VFe2S4 (space group Cm) was studied in PET-OMat-S (machine-learned potential), where its mixing enthalpy with respect to C2/m V3S4 and C2/m Fe3S4 equals -22.93 meV/atom.
Within r2SCAN, RuFeIr4 (space group Pmmm) is found to have a lattice constant a of 2.699 Å, a lattice parameter b of 3.797 Å and a unit-cell parameter c of 8.070 Å.
Within LDA, a freestanding sheet of ScHfTe4 (space group P2/m) (N = 2 layers) is found to have an electron work function of 5.55 eV.
Within HSE12s, Y6PdBi2 (10-10) (space group P-62m) (thickness t = 7.2 Å) (remark: doubtful: it includes the strain energy of another functional's geometry) is found to have a surface formation energy of 0.83 J/m^2.
An indium dopant on a cadmium site (In_Cd) (site 3 of 3) in CdI2 (cadmium iodide) (space group P-3m1) (on 1 of 12 sublattice sites) was studied in rev-vdW-DF2, where its ΔE_sub equals 0.63 eV.
Ag5AuGe2 (space group Amm2) was studied in r2SCAN-L (remark: doubtful: it includes the strain energy of another functional's geometry), where its formation energy from the elements equals 0.14 eV/atom.
Y6CoBr10 (010) (space group P-1) (thickness t = 8.0 Å) was studied in HSE06, where its mean nearest-neighbour (NN) spacing equals 2.761 Å, its height difference between the highest and lowest nuclei in the film equals 7.428 Å and its shortest interatomic distance equals 2.463 Å.
MgGa (11-20) (space group P-6m2) (thickness t = 6.3 Å) was studied in PBEsol, where its electron work function equals 3.50 eV.
LaIrGeN (space group P4/nmm) was studied in PBEsol, where its C33 equals 308.9 GPa, its C44 equals 70.36 GPa, its Poisson's ratio (Hill) equals 0.301, its isotropic aggregate V_P equals 5.002 km s⁻¹, its transverse sound velocity v_t of the polycrystalline aggregate equals 2.667 km s⁻¹ and its θ_D from the mean sound velocity equals 344.0 K.
Au2AgAl (space group P4/mmm) was studied in r2SCAN, where its V/N equals 16.7 Å³/atom.
Within mBEEF, Ni10Al2SeS3 (space group Amm2) (remark: doubtful: it includes the strain energy of another functional's geometry) is found to have a mixing enthalpy with respect to I4/mmm Ni5AlSe2 and I4/mmm Ni5AlS2 of -1.348 meV/atom.
Within LDA, a freestanding sheet of YZnPS (space group R-3m) (1-layer-thick film) is found to have a CBM effective mass of 0.11 mₑ.